LaCoZn (space group P-62m), on the lattice of LaIrZn / MS2 / density of states within about 0.2 eV of the Fermi level: 0.753 states/eV per atom
ordered Si0.5Ge0.125Sn0.375 (space group No. 156), biaxially strained by +1.6% in the (0001) plane, cell otherwise fixed / r²SCAN / density of states within about 0.2 eV of the Fermi level: 0.025 states/eV per atom / energy relative to the unstrained cell: 6.463 meV/atom / mean in-plane stress, positive in tension: 2.503 GPa
Nb1 Pd8 Ti1 (space group No. 83), under 2 GPa pressure / LDA / density of states within about 0.2 eV of the Fermi level: 0.915 states/eV per atom
Co4 Ru1 Zr1 (space group No. 216), biaxially strained by +2% in the (001) plane, cell otherwise fixed / BEEF-vdW / density of states within about 0.2 eV of the Fermi level: 1.127 states/eV per atom / spin polarisation near the Fermi level: -60.98 % / largest spin moment on one atom: 1.526 μB
Co1 Mn5 (space group No. 38) / LDA / density of states within about 0.2 eV of the Fermi level: 1.214 states/eV per atom
Cu1 Ga2 Te4 (space group No. 111) / r²SCAN / density of states within about 0.2 eV of the Fermi level: 0.492 states/eV per atom
In1 Pt2 Y2 (space group No. 127), +3% (001) biaxial strain / HSE (remark: doubtful) / density of states within about 0.2 eV of the Fermi level: 0.385 states/eV per atom
Fe2 Si3 Ti1 (space group No. 65) / MS-B86bl / density of states within about 0.2 eV of the Fermi level: 0.632 states/eV per atom